Computed values

| compound | space group | system | method | result |
|---|---|---|---|---|
| LiBGeO4 | No. 82 | sheared by +4.5% between the [110] and [001] axes | DFT (PBEsol) | strain energy 4.518 meV atom⁻¹; τ_shear 3.165 GPa |
| AlIn2As2Sb | No. 44 | [001] axis strained uniaxially by +1% | PBE+D3 | strain energy 0.405 meV atom⁻¹; uniaxial stress σ (positive in tension) 0.474 GPa |
| L11 CuPt | - | (0001) in-plane biaxial strain of -1% | PET-OMAD-S (machine-learned potential) | strain energy 3.418 meV atom⁻¹; half-trace of the in-plane stress tensor (compression negative) -4.202 GPa |
| monoclinic SnK2Br6 | - | (001) in-plane biaxial strain of -0.5% | r2SCAN meta-GGA | strain energy 0.092 meV atom⁻¹; half-trace of the in-plane stress tensor (compression negative) -0.062 GPa |